We ran LAK on r2SCAN geometries on an O atom (bonded to 4 Zn; 2.80 Å from the defect) at interstitial H (charge +1; as a hydroxyl; nearest metals Zn at 2.4 Å, Zn at 2.4 Å, Zn at 2.5 Å, Zn at 2.6 Å and Zn at 2.8 Å) in amorphous Ga-Zn-O with Ga:Zn = 1:5 (remark: such values missed their lab check; a learned potential made the glass; includes a lasting rearrangement of the glass) and found that its C_Q(¹⁷O) is 2.09 MHz.